| formula | space group | functional | result |
|---|---|---|---|
| ZrNbGe2Sb2 | P4mm, #99 | r2SCAN | ρλ along the worst axis 86.5 ×10⁻¹⁶ Ω m² |
| Tb3FeB7 | Cmcm, #63 | r2SCAN | ρλ along the worst axis 54.7 ×10⁻¹⁶ Ω m²; spin polarization of the current -3 % |
| NbPd6Au2 | P42/mnm, #136 | r2SCAN | ρλ along the worst axis 16.4 ×10⁻¹⁶ Ω m² |
| Ta4Nb2W5 | P-1 | r2SCAN | ρλ along the worst axis 9.29 ×10⁻¹⁶ Ω m² |